DFT results

Task: estimate the r2SCAN+rVV10 result for Ga(NH3)H3 (space group R3m, #160) (element: Ga).
Answer: field gradient Vzz at Ga 16.67 10²¹ V/m², asymmetry η of the gradient at Ga 0.00, quadrupole coupling of ⁶⁹Ga 68.92 MHz and quadrupole resonance frequency of ⁶⁹Ga 34.46 MHz

Task: estimate the r²SCAN result for NH4GaH3Br (space group P63mc, #186).
Answer: field gradient Vzz at Ga 28.15 10²¹ V/m², asymmetry η of the gradient at Ga 0.00, quadrupole resonance frequency of ⁶⁹Ga 58.20 MHz and quadrupole coupling of ⁶⁹Ga 116.4 MHz